{"formula": "diamond cubic Si", "sg": "Fd-3m", "case": "interstitial F next to interstitial O, charge 0, spin 1/2, about Cs symmetry, nucleus: Si with 4 Si at 2.31 to 2.37 Å and 1 F at 2.49 Å, 2.33 Å from the atom with the most spin", "xc": "DD-PBE0 on HSE06 geometries", "remark": "this charge is never the stable one", "net unpaired spin inside the atomic Voronoi polyhedron [electrons]": 0.027}
{"formula": "4H-SiC", "sg": "P63mc", "case": "Mn on Si's site, 4H polytype, charge -2, spin 5/2, on the hexagonal site of Si, about C3v symmetry, nucleus: Si with 4 C at 1.82 to 1.90 Å, 3.08 Å from the atom with the most spin, mean of 9 alike", "xc": "PBEsol on HSE06 geometries", "net unpaired spin inside the atomic Voronoi polyhedron [electrons]": 0.034}